Simulation summary

Q: What does B3LYP-D4/C-PCM give for the first intermediate of Ga–O bond scission in GaCl2(H2O)-OGa(OH)2(H2O) (Ga2O3 cluster model) by aqueous HF2⁻ (3 further explicit waters, etchant at 1 mol/L, a path on which the metal first binds the new group; at this point: with the bond whole and a new group other than water on the metal)?
A: The Ga-O distance (bond to the leaving group) is 2.022 Å, the Ga-F distance (new bond) is 1.921 Å and the angle between the new bond and the bond to the leaving group is 90 degrees.

Task: estimate the B3LYP-D4/C-PCM result for the first intermediate in the aqueous cleavage of the Ga-O bond of Ga(OH)2(H2O)-OSi(OH)3 (a cluster model of a silicate of Ga) by HF (3 further explicit waters, etchant at 1 mol/L, a path on which the metal first binds the new group; at this point: with the bond whole and a new group other than water on the metal).
Answer: Ga-O distance (bond to the leaving group) 1.821 Å, Ga-F distance (new bond) 1.812 Å and angle between the new bond and the bond to the leaving group 110 degrees